DFT results

Compound	System	Functional	Remark	Result
hafnium diffusion along the (11-21)[1-100] symmetric tilt grain boundary in hexagonal close-packed ruthenium	-	RPBE	the same calculation in r2SCAN missed its lab check	energy penalty for substitutional occupancy by Hf relative to its most stable state there 0.00 eV; energy difference between the substitutional Hf–vacancy pair on Ru sites and the most stable state of Hf there 1.29 eV
boundary diffusion of Hf along the commensurate (coincidence) Cu(111)/3C-SiC(111) interface, Si termination	coincidence-site match of 13:9 surface cells, θ = 13.9°, SiC strain -1.4%, -1.4%	RPBE	the same calculation in r2SCAN missed its lab check; an idealized interface	energy penalty for substitutional occupancy by Hf relative to its most stable state there 0.00 eV; energy difference between the substitutional Hf–vacancy pair on Cu sites and the most stable state of Hf there 0.69 eV